r²SCAN run on CaTa2F11 in Ibam finished: atomic volume = 14.2 Å³ per atom
r2SCAN+rVV10 run on SrLaAuTe3 in Pnma, No. 62 finished: atomic volume = 31.3 Å³ per atom